First-principles data

Rb2AuTaSe4 (Fddd) / r²SCAN+rVV10 / mean atomic volume 31.2 A^3/atom
NaK5O2Br2 (Amm2, orthorhombic) / r²SCAN+rVV10 / mean atoms-in-molecules (AIM) charge on K 0.79 e / mean atoms-in-molecules (AIM) charge on Na 0.82 e / mean atoms-in-molecules (AIM) charge on O -1.54 e / mean atoms-in-molecules (AIM) charge on Br -0.86 e
C2H6TeI2 (C2/c, monoclinic) / r²SCAN+rVV10 / per-atom electron population of the occupied I(5p) states 5.4 / barycentre of the filled part of the I 5p band referenced to the valence band edge Ev -1.20 eV
Ga3PtPdRhSc3 (P-6, hexagonal) / DFT (r2SCAN) / worst-axis ρ0λ 20.0 ×10⁻¹⁶ Ω m²
CoPd2 (Immm) / DFT (r2SCAN) / interband part of Im ε(ω) at a photon energy of 0.5 eV 38 / interband part of Im ε(ω) at a photon energy of 0.75 eV 32 / interband part of Im ε(ω) at a photon energy of 1 eV 38 / interband part of Im ε(ω) at a photon energy of 1.25 eV 32 / interband part of Im ε(ω) at a photon energy of 1.5 eV 33 / interband part of Im ε(ω) at a photon energy of 2 eV 25
terlinguaite (Hg2OCl) / r²SCAN+rVV10 shifted to the HSE06 gap / direct absorption edge (α = 1 μm⁻¹) 3.26 eV / calculated offset of the absorption onset above the band gap 0.37 eV / direct absorption edge (α = 10 μm⁻¹) 3.40 eV / direct-transition absorption coefficient α(589 nm) 0.00 per μm / photovoltaic efficiency limit of a 0.5 μm film from direct optical transitions 2.3 %
Fr2SeI4 (I4/mmm, tetragonal) / r²SCAN+rVV10 / effective mass of electrons 0.58 m_e
Ta5Zr (Cmmm, orthorhombic) / DFT (r2SCAN) / σ_abs/V for a small spherical nanoparticle in water at λ = 400–700 nm 21 μm²/μm³ / σ_abs/V for a small spherical nanoparticle in water at λ = 700–1350 nm 3.0 μm²/μm³